Calculated properties

Compound  System  Method  Remark  Result
Si(CH3)3/Ru(0001)  -  rev-vdW-DF2  this method missed its lab check  formation energy taking CH4(g), SiH4(g) and H2(g) as reference states -0.53 eV
SiH2CH3/Ni(111)  -  optB88-vdW//rev-vdW-DF2  the same calculation in rev-vdW-DF2 missed its lab check  formation energy taking CH4(g), SiH4(g) and H2(g) as reference states -1.43 eV
CC(O)CHC(CF2)O/Cu(111)  -  RPBE//rev-vdW-DF2  the same calculation in rev-vdW-DF2 missed its lab check  ΔE_form (ref. CH4(g), H2O(g), HF(g), H2(g)) 12.97 eV
SiC adsorbed on Al/Rh-terminated RhAl(110)  -  r2SCAN+rVV10//rev-vdW-DF2  the same calculation in rev-vdW-DF2 missed its lab check  formation energy taking CH4(g), SiH4(g) and H2(g) as reference states 2.27 eV
interstitial H in loosely packed, low-density amorphous InGaZnO4 (4.75 g/cm³)  mean over sites, Fermi level at the conduction band minimum, against ½H2  r²SCAN  a learned potential made the glass; not checked against measurements; some of its traps are shallow in r2SCAN, and may ionise in a larger cell  E_f (q = -1) 0.31 eV
Cl interstitial in an amorphous In-Ga mixed oxide (In:Ga = 1:2 by moles of metal)  vs. ½Cl2, Fermi level set to the CB edge, relaxed site structure for q = -1: twofold-coordinated chloride, r(Cl–Ga) = 2.47 Å and r(Cl–In) = 2.50 Å  HSE  a learned potential made the glass; not checked against measurements; one site in one model  E_f (q = -1) -0.36 eV
Cl interstitial in an amorphous In-Zn mixed oxide (In:Zn = 5:1 by moles of metal)  for EF at the CB minimum and ½Cl2 as the reservoir, at the position where Cl settles at charge -1 as chloride, with bond distances to In of 2.57, 2.68 and 2.95 Å  HSE06 (relaxed in HSE06)  a learned potential made the glass; not checked against measurements; one site in one model  E_f (q = -1) 0.13 eV
CH2C adsorbed on Al/Sc-terminated Al3Sc(111)  -  r2SCAN+rVV10//rev-vdW-DF2  the same calculation in rev-vdW-DF2 missed its lab check  energy of formation from CH4(g) and H2(g) 2.60 eV
IrH(PF3)3 adsorbed on Si-terminated IrSi(011) (axes b < a < c)  -  rev-vdW-DF2  this method missed its lab check  formation energy w.r.t. Ir(s) + HF(g) + PH3(g) + H2(g) -7.72 eV
star-C4 adsorbed on Al-terminated θ-CuAl2(001)  star-C4: three bare carbon atoms around a fourth  RPBE//rev-vdW-DF2  the same calculation in rev-vdW-DF2 missed its lab check; the surface itself rearranges  energy of formation from CH4(g) and H2(g) 9.57 eV
cyclo[CH(O)CH2CH2CHCHCH2CH2CH](ads) on Ir(211)  -  optB88-vdW//rev-vdW-DF2  the same calculation in rev-vdW-DF2 missed its lab check  formation energy taking H2O(g), CH4(g) and H2(g) as reference states 5.62 eV
C2H5 adsorbed on the Si-terminated TiSi(210) surface (b < c < a)  -  r2SCAN+rVV10//rev-vdW-DF2  the same calculation in rev-vdW-DF2 missed its lab check  energy of formation from CH4(g) and H2(g) 1.17 eV
cyclo[CH2CH2CH2CH2CH2CH] adsorbed on Si-terminated tetragonal WSi2(112)  -  RPBE//rev-vdW-DF2  the same calculation in rev-vdW-DF2 missed its lab check  energy of formation from CH4(g) and H2(g) 4.87 eV
F_O in amorphous In-Ga-Zn-O (In:Ga:Zn = 3:1:2)  O site with Ga–O = 1.90 Å and In–O = 2.04, 2.20 Å before defect formation, EF = E_CBM, chemical potentials from ½F2 and ½O2  HSE  a learned potential made the glass; not checked against measurements; one site in one model  E_f (q = +1) -1.47 eV; E_f (q = -1) 0.36 eV
Ti(cyclo[CCHCHCHCHCH])(C6H6) adsorbed on Si-terminated C54-TiSi2(111) precovered with 15.4 Si per nm²  1.82 nm² of surface per periodic cell  r2SCAN+rVV10//rev-vdW-DF2  the same calculation in rev-vdW-DF2 missed its lab check on clean surfaces; the surface itself rearranges; the layer rearranges into a lower form than its reference; the layer is metastable  formation energy relative to Ti(s), CH4(g) and H2(g) 11.91 eV
oxygen interstitial near the heterointerface of an amorphous Al2O3 film on amorphous InGaZnO4  on the a-InGaZnO4 side, 0.5 Å from interface 1, bonds: 1 O at charge +2, 2 Ga and 1 Zn at charge -2, Fermi level at the valence band maximum of a-InGaZnO4, chemical potential from O2 molecules  HSE  one site in one model; includes a wider rearrangement of the stack; the defect moves or rebonds away from this site; not checked against measurements  E_f (q = -1) 3.26 eV
interstitial O2 molecule in a-GaZnO with Ga:Zn = 2:1  at a site beside a void where it rests at charge 0 as a triplet O2 molecule, with O bonded to Zn at 2.34 Å, Zn at 2.48 Å, and O bonded to Zn at 2.37 Å, Fermi level at the conduction band minimum, against O2 gas  HSE06 (relaxed in HSE06)  a learned potential made the glass; not checked against measurements, and a related check on crystals missed; without dispersion; one site in one model; includes a lasting rearrangement of the glass  E_f (q = 0) 1.09 eV; E_f (q = -1) -0.49 eV; E_f (q = -2) -1.28 eV
Ru(CH3C(CH2)C(CH2)CH2)(CO)3 adsorbed on Ru/Si-terminated CsCl-type RuSi(110)  -  r2SCAN+rVV10//rev-vdW-DF2  the same calculation in rev-vdW-DF2 missed its lab check  formation energy w.r.t. Ru(s) + CH4(g) + H2O(g) + H2(g) 10.76 eV
Al surface vacancy at the fcc Al (110) surface  non-reconstructed surface  RPBE  not checked against measurements; this ideal face wouldn't be stable in equilibrium  formation energy referenced to the bulk 0.04 eV
N_O in amorphous In-Ga-Zn-O (In:Ga:Zn = 2:1:3)  4-site average, defect anion coordination 2 In + 2 Zn, EF = EC, chemical potentials from ½N2 and ½O2  HSE  a learned potential made the glass; not checked against measurements, and a related check on crystals missed  E_f (q = -1) 4.04 eV
one added water molecule (whole or as two hydroxyls) in amorphous In-Ga-Zn oxide (In:Ga:Zn = 4:1:1)  at a site beside a void where it rests at charge 0 as two hydroxyls, with O bonded to Ga at 1.86 Å, In at 2.19 Å, and O bonded to Zn at 2.10 Å, In at 2.25 Å, In at 2.27 Å, Fermi level at the conduction band minimum, against water vapour  HISS  a learned potential made the glass; not checked against measurements, and a related check on crystals missed; without dispersion; one site in one model  E_f (q = 0) -0.96 eV
Si-site vacancy near SiO2 on Si(001), model #3  in Si, 3.3 Å from interface 2, site coordinated by 4 Si, EF at the Si VBM, chemical potential referenced to Si  r²SCAN  one site in one model; a nearby site is lower; a lower state of another sort isn't counted; includes a wider rearrangement of the stack; the defect moves or rebonds away from this site; not checked against measurements  E_f (q = 0) 3.33 eV
an interstitial H2 molecule in amorphous In-Ga-Zn oxide (In:Ga:Zn = 2:1:2)  mean over sites beside voids, Fermi level at the conduction band minimum, against H2 gas  r²SCAN  a learned potential made the glass; not checked against measurements  energy of formation at charge 0 with H2 remaining intact 0.16 eV
RhCl(CO) adsorbed on Rh(211)  -  rev-vdW-DF2  this method missed its lab check  formation energy w.r.t. Rh(s) + CH4(g) + H2O(g) + HCl(g) + H2(g) -0.44 eV
CH3CH2CH2 on Si-terminated NbSi2(10-12)  -  optB88-vdW//rev-vdW-DF2  the same calculation in rev-vdW-DF2 missed its lab check  energy of formation from CH4(g) and H2(g) 1.07 eV
substitutional N on the O site in amorphous Ga-Zn-O (Ga:Zn = 1:5)  n-type limit (EF at the CBM), ½N2 and ½O2 reservoirs, O site with pre-defect bonds to Zn of 1.89, 1.94, 1.96 and 2.19 Å  HISS  a learned potential made the glass; not checked against measurements, and a related check on crystals missed; a single hole may be bound too weakly; one site in one model  E_f (q = 0) 4.62 eV
substitutional N on the O site in amorphous In-Zn-O (In:Zn = 1:3)  EF = EC, referenced to ½N2 and ½O2, O site with neighbors In (2.08 Å), In (2.11 Å), Zn (2.15 Å) and In (2.35 Å) in the pristine host  r²SCAN  a learned potential made the glass; not checked against measurements, and a related check on crystals missed; a single hole may be bound too weakly; one site in one model  E_f (q = 0) 4.24 eV
an O vacancy near the interface of SiO2 on the polar faces of GaN  3.6 Å into the amorphous SiO2 from interface 1, the Ga face, (0001), of GaN against SiO2, at a site bonded to 2 Si, Fermi level at the VBM of GaN, against O2 molecules  HISS  one site in one model; not checked against measurements  E_f (q = 0) 6.51 eV
substitutional N on the O site in amorphous In-Ga-O (In:Ga = 3:1)  O site, original bond lengths 1.95 Å (Ga) and 2.14, 2.26, 2.45 Å (In), Fermi energy at the CBM, relative to ½N2 and ½O2  DD-PBE0  a learned potential made the glass; not checked against measurements, and a related check on crystals missed; a single hole may be bound too weakly; one site in one model  E_f (q = 0) 5.03 eV
BBB/Mo(321)  -  rev-vdW-DF2  this method missed its lab check  energy of formation from BH3(g) and H2(g) -4.79 eV
an O vacancy near the interface of SiO2 on Si3N4  4.0 Å into the amorphous SiO2 from interface 1, at a site bonded to 2 Si, Fermi level at the VBM of amorphous Si3N4, against O2 molecules  HISS  one site in one model; not checked against measurements  E_f (q = 0) 5.17 eV
vacant N site near the junction of Si4O5N2 with the (001) surface of Si  a-Si4O5N2, 1.9 Å from interface 2, 3-Si-bonded site, EF at Si VBM, chemical potential from the N2 molecule  HISS  one site in one model; not checked against measurements  E_f (q = -1) 6.98 eV